First-principles data

amorphous InGaZnO4 (cooled at 270 K/ps), Zn atom (bonded to 4 O; to 6 O without the defect; 2.03 Å from the defect) at an O vacancy (charge 0; the missing O was bonded to 2 In and 2 Zn; nearest metals In at 1.4 Å, Zn at 2.0 Å, Zn at 2.0 Å, Zn at 3.3 Å and Ga at 3.3 Å) by r2SCAN meta-GGA (remark: not checked against measurements; a learned potential made the glass; the structure isn't a minimum in HSE06; includes a lasting rearrangement of the glass; with the core hole its sign may differ) => initial-state Zn 1s binding energy relative to the average for zinc in the defect-free film 0.58 eV, initial-state Zn 1s core-level binding energy shift relative to the same atom in the defect-free structure 0.76 eV
amorphous multicomponent oxide with In, Ga and Zn cations in a mole ratio of 1:3:2, Zn atom (bonded to 4 O; to 5 O without the defect; 2.65 Å from the defect) at interstitial H (charge +1; as a hydroxyl; nearest metals Zn at 2.4 Å, Zn at 2.5 Å, Ga at 2.6 Å, Zn at 2.7 Å and In at 2.7 Å) by r2SCAN meta-GGA (remark: not checked against measurements; a learned potential made the glass; without the cell's charged background, about 0.2 eV higher per unit of positive charge; with the core hole its sign may differ) => initial-state Zn 1s binding energy relative to the average for zinc in the defect-free film 0.15 eV, initial-state Zn 1s core-level binding energy shift relative to the same atom in the defect-free structure 0.21 eV